First-principles data

amorphous SiO2 surface with 4.1 OH groups per nm², band of the symmetric C-H stretch of CH3 bonded to Si (2 modes per cell) at the reacting site after the step O-H* + SiMe3(OEt) → O-SiMe2(OEt)* + CH4, supercell cross-section 1.5 nm² | PBEsol (remark: not checked against measurements; one small patch, and a learned potential made the glass; the product may have lower forms; rough, from few k-points) | infrared intensity (per cell, summed over both in-plane directions): 12 km/mol